Crystal, Space group, Case, Method, Remark, Result
Mg₆Ag₅Sn, C2/m, -, HSE06, -, density of states within about 0.4 eV of the Fermi energy 0.241 states/eV per atom
Y₂IrNiB₂N₂, P-4m2, "neutral Ir vacancy (VIr), 32-site supercell", LDA, -, density of states within about 0.4 eV of the Fermi energy 0.307 states/eV per atom
RhPdGa, I4mm, "Au at the Pd position (AuPd), substitution level 1/9", HSE06, -, density of states within about 0.4 eV of the Fermi energy 0.404 states/eV per atom
WMoGe₂Si₂, P4/mmm, "neutral Si-on-Mo antisite (SiMo), 24-site supercell", r2SCAN, -, density of states within about 0.4 eV of the Fermi energy 0.294 states/eV per atom
Zr3B4, Immm, -, rev-vdW-DF2, -, density of states within about 0.4 eV of the Fermi energy 0.446 states/eV per atom
Pt₃Cu₅, R-3m, "neutral Pt-on-Cu antisite (PtCu) (site 2 of 3), 32-site supercell", PBEsol, -, density of states within about 0.4 eV of the Fermi energy 0.477 states/eV per atom
Ti2CO, I41/amd, "N substituting for C, 1 in 8", HSE06, -, density of states within about 0.4 eV of the Fermi energy 0.273 states/eV per atom
Ge5SiC, Imm2, -, r2SCAN, -, density of states within about 0.4 eV of the Fermi energy 0.084 states/eV per atom
AgGe2AsP2, Cc, -, PBEsol+D3, -, density of states within about 0.4 eV of the Fermi energy 0.146 states/eV per atom
Zr₃AlO, Cmcm, -, PBEsol, -, density of states within about 0.4 eV of the Fermi energy 0.610 states/eV per atom
HfAgZn14, Amm2, -, LDA, -, density of states within about 0.4 eV of the Fermi energy 0.297 states/eV per atom
Sr2Au3Al6, P-62m, -, r2SCAN+SOC, -, density of states within about 0.4 eV of the Fermi energy 0.399 states/eV per atom
Al₄HfZr₂C₆, R-3m, "neutral interstitial Zr (Zrᵢ), 52-site supercell", r2SCAN+SOC, -, density of states within about 0.4 eV of the Fermi energy 0.066 states/eV per atom
V₂Pt₃Se₅Te₅, Cm, -, r2SCAN+rVV10, -, density of states within about 0.4 eV of the Fermi energy 0.383 states/eV per atom; near-EF spin polarization 44.28 %; maximum local spin moment 1.494 μ_B
τ-Co₂₀Al₃B₆, -, "O at the B position (OB), substitution level 1/6", PBEsol, -, density of states within about 0.4 eV of the Fermi energy 1.112 states/eV per atom; near-EF spin polarization -42.03 %; net magnetic moment of the simulation cell (spin only) 17.48 μ_B; maximum local spin moment 1.318 μ_B
MnFe2Ga3, Cmmm, "Ru substituting for Fe, 1 in 12", r2SCAN, -, density of states within about 0.4 eV of the Fermi energy 0.416 states/eV per atom; near-EF spin polarization -5.42 %; net magnetic moment of the simulation cell (spin only) 1.137 μ_B; maximum local spin moment 3.387 μ_B
Ta₄AlC₃ MAX phase, -, "Cl at the C position (ClC) (site 1 of 2), 16.7% Cl-doped", HSE06, -, density of states within about 0.4 eV of the Fermi energy 0.312 states/eV per atom
rock-salt HfN, Fm-3m, "Mn at the Hf position (MnHf), 6.25% Mn-doped", PBEsol, doubtful, density of states within about 0.4 eV of the Fermi energy 0.306 states/eV per atom; net magnetic moment of the simulation cell (spin only) 4.199 μ_B; maximum local spin moment 3.775 μ_B
Sr₉In₃O₂, P-3m1, "Ca at the Sr position (CaSr) (12-fold site), substitution level 1/18", r2SCAN+SOC, -, density of states within about 0.4 eV of the Fermi energy 0.716 states/eV per atom
LiUN₂, I4₁/amd, -, MVS, -, density of states within about 0.4 eV of the Fermi energy 0.442 states/eV per atom; near-EF spin polarization 92.68 %; maximum local spin moment 1.122 μ_B
Sc₂Cu₃Al, P6₃/mmc, "neutral Al-on-Sc antisite (AlSc), 36-site supercell", r2SCAN, -, density of states within about 0.4 eV of the Fermi energy 0.608 states/eV per atom
Ti₅In₂Sn, I4/mmm, "neutral In-on-Ti antisite (InTi) (next to 4 Sn and 8 Ti), 40-site supercell", r2SCAN+rVV10, -, density of states within about 0.4 eV of the Fermi energy 0.895 states/eV per atom
TaNbMo₂S₇Se, Cm, -, r2SCAN+D3(BJ), -, density of states within about 0.4 eV of the Fermi energy 0.448 states/eV per atom; mixing energy relative to Ta₂Mo₂S₇Se and Nb₂Mo₂S₇Se in the Cm structure 0.834 meV atom⁻¹
Ag6GaSn, P4/mmm, "Pd substituting for Ag (next to 8 Ag and 4 Ga), 1 in 24", HSE06, -, density of states within about 0.4 eV of the Fermi energy 0.258 states/eV per atom